First-principles data

Task: estimate the GFN1-xTB (tight binding) result for Cu3BrI2 (Cc, #9).
Answer: m_e* 0.21 m_0

Task: estimate the GGA-PBEsol result for Pb6SeTe5 (P2/m, #10) (under +1.5% shear between [100] and [001]).
Answer: mean nearest-neighbor separation 3.148 angstrom, shortest Se nearest-neighbour distance 3.075 angstrom and distance from Se to its farthest first-shell neighbor 3.115 angstrom